Simulation summary

wurtzite AlSb (#186)
functional: WC
bulk modulus: 54 GPa
experiment: AlSb (F-43m): bulk modulus 58.1 GPa

tetragonal CuPTe3 (#136), biaxial ε∥ = -1.5%, (001) plane
functional: r²SCAN
volume: 27 Å³ per atom